Simulation summary

According to DFT-r2SCAN, the (101) D8m pentavanadium trisilicide surface (4.2 Å thick film) has a density of states within about 0.2 eV of the Fermi level of 0.837 states/eV per atom.
At the DFT-HSE06 level, the (010) Ti3Ge surface in Cmcm (9.1 Å thick film) shows a density of states within about 0.2 eV of the Fermi level of 0.612 states/eV per atom.
At the r2SCAN+SOC level, the (10-10) Zr2NiP2 surface in P63/mmc (9.7 Å thick film) shows a density of states within about 0.2 eV of the Fermi level of 0.392 states/eV per atom.
According to DFT-PBEsol, Mn2Fe5Co in R3m has a density of states within about 0.2 eV of the Fermi level of 1.545 states/eV per atom.
According to DFT-r2SCAN, the (110) surface of RuRh2Co in P4/mmm (3.7 Å film) has a density of states within about 0.2 eV of the Fermi level of 0.916 states/eV per atom, a spin polarisation near the Fermi level of -6.64 % and a largest spin moment on one atom of 2.232 μB.
At the vdW-DF-cx level, the (11-20) Zr2AlC surface in R-3m (9.9 Å thick film) shows a density of states within about 0.2 eV of the Fermi level of 0.711 states/eV per atom.
At the WC level, La2Pd4InAl in P-3m1 shows a density of states within about 0.2 eV of the Fermi level of 0.530 states/eV per atom.
At the DFT-PBEsol level, a (11-20) film of RuAgCu2 (about 8 Å thick, with Rh for the outermost Ag) shows a density of states within about 0.2 eV of the Fermi level of 0.890 states/eV per atom.
According to DFT-PBEsol, a (010)-oriented surface of iron dinitride (FeN2) in Pnnm (11.4 Å thick film) has a density of states within about 0.2 eV of the Fermi level of 0.626 states/eV per atom.
According to DFT-PBEsol, a (110)-cut slab of BaGa2Al4 (thickness: approx. 9 Å, indexing: ordered cell, substitution: In for outermost Ga) (remark: doubtful) has a density of states within about 0.2 eV of the Fermi level of 0.380 states/eV per atom.
At the optB86b-vdW level, SrScHfPt2 in I-4m2 shows a density of states within about 0.2 eV of the Fermi level of 0.878 states/eV per atom.
At the DFT (LDA) level, the (100) surface of Zr2ZnIn in I4/mmm (10.8 Å film) shows a density of states within about 0.2 eV of the Fermi level of 1.046 states/eV per atom.
According to DFT-PBEsol, the (010) V5Ge surface in Cmmm (6.1 Å thick film) has a density of states within about 0.2 eV of the Fermi level of 1.724 states/eV per atom.
At the DFT-r2SCAN level, the (101) TaSn2 surface in I4/mcm (4.3 Å thick film) (remark: doubtful: the cells may differ in a second way, such as a distortion that only some of them made, so their differences needn't come from the stated change) shows a density of states within about 0.2 eV of the Fermi level of 0.705 states/eV per atom.
According to DFT-r2SCAN, the (001) surface of LaPtGa2 in Cmcm (8.6 Å film) has a density of states within about 0.2 eV of the Fermi level of 0.895 states/eV per atom.
According to r2SCAN+D3(BJ)-ATM, the (001) NbRuP surface in Pnma (10.7 Å thick film) has a density of states within about 0.2 eV of the Fermi level of 0.562 states/eV per atom.
At the DFT-r2SCAN level, NbCuAl in I4mm shows a density of states within about 0.2 eV of the Fermi level of 0.409 states/eV per atom and a mean Fermi velocity of 5.024 10⁵ m/s.
At the HISS level, the (11-20) HfPdNiAl surface in P-6m2 (6.2 Å thick film) shows a density of states within about 0.2 eV of the Fermi level of 0.538 states/eV per atom.
At the DFT (LDA) level, a (100)-cut slab of LaRhPdSbAs (thickness: approx. 9 Å, indexing: ordered cell, substitution: Ir for outermost Rh) shows a density of states within about 0.2 eV of the Fermi level of 0.598 states/eV per atom.
According to rev-vdW-DF2, a sheet of RhSb3S8 in R-3m (2 layers) has a density of states within about 0.2 eV of the Fermi level of 0.506 states/eV per atom.
According to optB86b-vdW, the (11-20) TiCoSi4 surface in R-3m (7.2 Å thick film) has a density of states within about 0.2 eV of the Fermi level of 0.668 states/eV per atom.
At the DFT-PBEsol level, the (11-20) Co6Pd surface in R-3m (3.8 Å thick film) shows a density of states within about 0.2 eV of the Fermi level of 1.387 states/eV per atom, a spin polarisation near the Fermi level of -76.02 % and a largest spin moment on one atom of 1.983 μB.
At the AM05 level, the (010) Y2PdCuAl4 surface in Amm2 (10.6 Å thick film) shows a density of states within about 0.2 eV of the Fermi level of 0.497 states/eV per atom.
At the DFT-r2SCAN level, the (11-20) Ti4SiC2Sb surface in P-6m2 (4.7 Å thick film) shows a density of states within about 0.2 eV of the Fermi level of 0.561 states/eV per atom.
At the LDA (VWN) level, the (110) Ru2Ni2Cu surface in I4/mmm (7.4 Å thick film) shows a density of states within about 0.2 eV of the Fermi level of 1.177 states/eV per atom.
According to BEEF-vdW, the (100) SrIrCoB2 surface in I-4m2 (7.5 Å thick film) (remark: doubtful) has a density of states within about 0.2 eV of the Fermi level of 0.408 states/eV per atom.
At the DFT-PBEsol level, the (10-10) surface of SrCa2MgAu4 in R-3m (5.7 Å film) (remark: doubtful) shows a density of states within about 0.2 eV of the Fermi level of 0.600 states/eV per atom.
According to DFT-HSE06, the (110) Sc2TiAs3 surface in I4/mmm (10.6 Å thick film) has a density of states within about 0.2 eV of the Fermi level of 0.278 states/eV per atom.
According to DFT-HSE06, an atomically thin sheet of Ni5GaSe2 in I4/mmm (2-layer) has a density of states within about 0.2 eV of the Fermi level of 0.302 states/eV per atom.
At the DFT-PBEsol level, BaMnCoP2 in I-4m2 shows a density of states within about 0.2 eV of the Fermi level of 0.542 states/eV per atom, a shear modulus (Hill average) of 60.80 GPa, a Young's modulus (Hill average) of 150.9 GPa, an elastic constant C11 of 200.9 GPa, an elastic constant C12 of 65.93 GPa and an elastic constant C13 of 62.62 GPa.
At the HSE12s level, the (100) SrNi2Si surface in Pmmn (4.0 Å thick film) shows a density of states within about 0.2 eV of the Fermi level of 0.217 states/eV per atom.
According to DFT-r2SCAN, the (110) surface of Mg2Au3Bi in P4/mmm (7.1 Å film) (remark: doubtful) has a density of states within about 0.2 eV of the Fermi level of 0.369 states/eV per atom.